We ran r2SCAN+rVV10 on NiRh₅Co₁₀ in No. 6 and found that its magnetic moment is 1.49 μB per atom.
We ran r²SCAN on CrCdF₅ in No. 15 and found that its magnetic moment is 0.00 μB per atom.
We ran vdW-DF on InNiCo in No. 156 and found that its magnetic moment is 0.36 μB per atom.
When Mn₂NCl in No. 156 (collinear AFM, moments changing sign from one (11-20) plane to the next) is calculated with GGA-PBE, the magnetic moment is 0.00 μB per atom.
We ran GGA-PBEsol on Au₇Mo in No. 229 and found that its magnetic moment is 0.44 μB per atom.
When MnSe in No. 194 (biaxially strained by +1.2% in the (11-20) plane) is calculated with RPBE (remark: not the ground state), the magnetic moment is 2.02 μB per atom.
When NiFe₂ in No. 164 (biaxially strained by -3.6% in the (0001) plane) is calculated with GGA-PBE, the magnetic moment is 1.89 μB per atom.
When MnMo in No. 65 (-1% uniaxial deformation along [100]) is calculated with PW91, the magnetic moment is 0.65 μB per atom.
When Re₂RbO₆ in No. 227 is calculated with LDA, the magnetic moment is 0.00 μB per atom.
We ran GGA-PBE on CrNbS4 in Cmmm (+2% uniaxial strain along [001]) and found that its magnetic moment is 0.44 μB per atom.
We ran WC on MnNaCs₂F₆ in No. 225 and found that its magnetic moment is 0.40 μB per atom.
We ran r²SCAN on ReWS₂Se₂ in No. 187 and found that its magnetic moment is 0.12 μB per atom.
We ran r2SCAN+rVV10 on Ga₃V in No. 223 (remark: not the ground state) and found that its magnetic moment is 0.73 μB per atom.
We ran GGA-PBE on ZrVAl in Amm2 and found that its magnetic moment is 0.00 μB per atom.
We ran GGA-PBEsol on PdCo₆ in No. 164 and found that its magnetic moment is 1.42 μB per atom.
When CrMn₂O₄ in No. 9 is calculated with PBE+U, the magnetic moment is 0.00 μB per atom. Experiment gives CrMn2O4 (spinel) a saturation moment per atom of 0.154 μB.
We ran r²SCAN on MnBSbO5 in P3121 and found that its magnetic moment is 0.21 μB per atom.
When Mo₂PSe₂ in No. 166 (using the Mo₂PTe₂ cell parameters) is calculated with PBE+D3(BJ), the magnetic moment is 0.11 μB per atom.
We ran r²SCAN on PdCo in No. 12 (biaxially strained by +1% in the (100) plane) and found that its magnetic moment is 1.19 μB per atom. As measured, unstrained PdCo (Fm-3m) has a saturation moment per atom of 1.16 μB (extrapolated to 0 K and infinite field, magnetic induction).
When RhCo in P-3m1 (+1% uniaxial strain along [11-20]) is calculated with GGA-PBE, the magnetic moment is 0.00 μB per atom.
When KTi2VF10 in Fdd2 is calculated with PBE+U, the magnetic moment is 0.29 μB per atom.
We ran GGA-PBE on La7Co4Ni12 in I-42m and found that its magnetic moment is 0.16 μB per atom.
When MoCr3O8 in Cmmm is calculated with GGA-PBEsol, the magnetic moment is 0.66 μB per atom.
When an ultrathin sheet of VS₂ (in-plane strain: +2.4%, biaxial) is calculated with GGA-PBEsol (remark: doubtful), the magnetic moment is 0.08 μB per atom.
We ran r²SCAN on RuPd2Co3Si3 in Amm2 (+0.75% shear strain between [001] and [100]) and found that its magnetic moment is 0.42 μB per atom.
When SrRuO3 in I4/mcm (-2.4% uniaxial strain along [100]) is calculated with r²SCAN, the magnetic moment is 0.40 μB per atom. In the lab, unstrained SrRuO3 (orthorhombic) shows a saturation moment per atom of 0.28 μB (low temperature).
When τ-Co₂₁Ti₂B₆ is calculated with GGA-PBE, the magnetic moment is 0.67 μB per atom.
We ran GGA-PBEsol on Ag₃IrN in No. 221 (remark: doubtful) and found that its magnetic moment is 0.05 μB per atom.
We ran GGA-PBE on PbMnSTe in No. 160 (remark: not the ground state) and found that its magnetic moment is 1.25 μB per atom.
We ran vdW-DF on BaNiF4 in Cmc21 (+1.5% uniaxial strain along [100], other dimensions held) and found that its magnetic moment is 0.33 μB per atom.
When MnCs₂S₂ in No. 72 (+1.5% [001] uniaxial strain, lateral dimensions fixed) is calculated with WC, the magnetic moment is 1.00 μB per atom.
When rock-salt CrN in Fm-3m (-2% uniaxial strain along [111]) is calculated with r²SCAN (remark: not the ground state), the magnetic moment is 1.45 μB per atom.